| Formula | System | Method | Remark | Core-level Al 2p3/2 binding energy (from the vacuum level of the adsorbate-free surface, calibrated to one measured line) [eV] |
|---|---|---|---|---|
| clean α-Al2O3(0001) | surface Al atom (bonded to 3 O, and to C of the adsorbate; 0.4 Å above the adsorbate-free surface's top heavy atom) beside intact adsorbed ZrCp(NMe2)3, surface coverage 0.73 nm⁻² | HSE06 ΔSCF on r2SCAN+rVV10 geometries | its lab check passed, but had no case like this; partly dissociated, with a bond stretched by over 18%; its calibration, in a metal, may not carry over; at best metastable, as a reacted form is lower | 78.20 |